According to PBEsol+D3(BJ), In2GaTe2Se [Immm] (at 3 GPa) has a DOS within ~0.2 eV of E_F of 0.344 states/eV per atom. According to vdW-DF-cx, SrTi₃O₆ (strontium titanium oxide) [P4/mmm] has a computed bandgap of 0.00 eV.